Simulation summary

- CsFe2P4 (Fddd, no. 70), double counting: fixed, bands: pbesol, kelvin: 600: PBEsol+DMFT at 600 K with a fixed double counting, paramagnetic paramagnetic DMFT band gap 0.0 eV, DFT+DMFT mass enhancement factor 2.23, Sommerfeld coefficient γ per formula unit from DMFT 37.7 mJ/(mol K²), largest screened local moment along one axis from paramagnetic DMFT 1.16 μ_B, largest single-axis instantaneous local moment from dynamical mean-field theory 2.08 μ_B
- ZrCrFe (Cmcm, no. 63), double counting: fixed, kelvin: 600: PBEsol+DMFT at 600 K with a fixed double counting, paramagnetic paramagnetic DMFT band gap 0.0 eV, DFT+DMFT mass enhancement factor 1.80, Sommerfeld coefficient γ per formula unit from DMFT 23.2 mJ/(mol K²), local magnetic moment at long times in dynamical mean-field theory 0.80 μ_B, DMFT instantaneous local magnetic moment 2.29 μ_B
- CoPd2Te2 (C2, no. 5), double counting: fixed, bands: r2scan, kelvin: 600: r²SCAN+DMFT at 600 K with a fixed double counting, paramagnetic paramagnetic DMFT band gap 0.0 eV, DFT+DMFT mass enhancement factor 1.39, Sommerfeld coefficient γ per formula unit from DMFT 11.5 mJ/(mol K²), largest screened local moment along one axis from paramagnetic DMFT 0.39 μ_B, largest single-axis instantaneous local moment from dynamical mean-field theory 1.47 μ_B
- LiVTe2 (C2/m), double counting: fixed, bands: r2scan, kelvin: 600: r²SCAN+DMFT at 600 K with a fixed double counting, paramagnetic paramagnetic DMFT band gap 0.0 eV, largest screened local moment along one axis from paramagnetic DMFT 2.30 μ_B, largest single-axis instantaneous local moment from dynamical mean-field theory 2.62 μ_B
- FeNiSi (Pnma, no. 62), double counting: fixed, bands: r2scan, kelvin: 600: r²SCAN+DMFT at 600 K with a fixed double counting, paramagnetic paramagnetic DMFT band gap 0.0 eV
- Ta3MoS8 (Cm, no. 8): PBEsol+DMFT at 600 K with a fixed double counting, paramagnetic paramagnetic DMFT band gap 0.0 eV, DFT+DMFT mass enhancement factor 1.00, Sommerfeld coefficient γ per formula unit from DMFT 16.6 mJ/(mol K²), largest single-axis instantaneous local moment from dynamical mean-field theory 1.76 μ_B, largest screened local moment along one axis from paramagnetic DMFT 0.20 μ_B
- Ni11Ir (P-62m), double counting: fixed, bands: r2scan, kelvin: 600: r²SCAN+DMFT at 600 K with a fixed double counting, paramagnetic paramagnetic DMFT band gap 0.0 eV, largest screened local moment along one axis from paramagnetic DMFT 0.31 μ_B, largest single-axis instantaneous local moment from dynamical mean-field theory 1.04 μ_B
- NiGaSe2 (I-42d, no. 122), double counting: fixed, bands: pbesol, kelvin: 600: PBEsol+DMFT at 600 K with a fixed double counting, paramagnetic paramagnetic DMFT band gap 0.4 eV, largest screened local moment along one axis from paramagnetic DMFT 0.89 μ_B, largest single-axis instantaneous local moment from dynamical mean-field theory 1.04 μ_B
- Co2Te3 (P-31c, no. 163), double counting: fixed, bands: pbesol, kelvin: 600: PBEsol+DMFT at 600 K with a fixed double counting, paramagnetic paramagnetic DMFT band gap 0.0 eV, DFT+DMFT mass enhancement factor 1.53, Sommerfeld coefficient γ per formula unit from DMFT 14.0 mJ/(mol K²), largest screened local moment along one axis from paramagnetic DMFT 0.61 μ_B, largest single-axis instantaneous local moment from dynamical mean-field theory 1.48 μ_B
- Ni2Co2SeS7 (P1, no. 1): r²SCAN+DMFT at 600 K with a fixed double counting, paramagnetic paramagnetic DMFT band gap 0.0 eV, largest screened local moment along one axis from paramagnetic DMFT 0.70 μ_B
- Fe5Al8 (I-43m), double counting: fixed, bands: r2scan, kelvin: 600: r²SCAN+DMFT at 600 K with a fixed double counting, paramagnetic paramagnetic DMFT band gap 0.0 eV, largest screened local moment along one axis from paramagnetic DMFT 1.20 μ_B, largest single-axis instantaneous local moment from dynamical mean-field theory 1.98 μ_B
- Ca5Pd3N5 (P4/mmm, no. 123), double counting: fixed, bands: pbesol, kelvin: 600: PBEsol+DMFT at 600 K with a fixed double counting, paramagnetic paramagnetic DMFT band gap 0.0 eV, DFT+DMFT mass enhancement factor 1.14, Sommerfeld coefficient γ per formula unit from DMFT 22.6 mJ/(mol K²), largest screened local moment along one axis from paramagnetic DMFT 0.20 μ_B, largest single-axis instantaneous local moment from dynamical mean-field theory 0.96 μ_B
- Mn3FeSi6 (Pcc2, no. 27), double counting: fixed, bands: pbesol, kelvin: 600: PBEsol+DMFT at 600 K with a fixed double counting, paramagnetic paramagnetic DMFT band gap 0.0 eV, largest screened local moment along one axis from paramagnetic DMFT 1.83 μ_B, largest single-axis instantaneous local moment from dynamical mean-field theory 2.43 μ_B
- Fe11Ni9Si12 (Amm2, no. 38), double counting: fixed, bands: r2scan, kelvin: 600: r²SCAN+DMFT at 600 K with a fixed double counting, paramagnetic paramagnetic DMFT band gap 0.0 eV, largest screened local moment along one axis from paramagnetic DMFT 0.67 μ_B, largest single-axis instantaneous local moment from dynamical mean-field theory 1.82 μ_B
- Pd2VGe (P63/mmc, no. 194), double counting: fixed, bands: pbesol, kelvin: 600: PBEsol+DMFT at 600 K with a fixed double counting, paramagnetic paramagnetic DMFT band gap 0.0 eV, largest screened local moment along one axis from paramagnetic DMFT 2.60 μ_B, largest single-axis instantaneous local moment from dynamical mean-field theory 2.99 μ_B
- Ba5Tc6O18 (P-6m2), double counting: following, bands: r2scan, kelvin: 600: r²SCAN+DMFT at 600 K, paramagnetic paramagnetic DMFT band gap 0.0 eV, DMFT instantaneous local magnetic moment 2.29 μ_B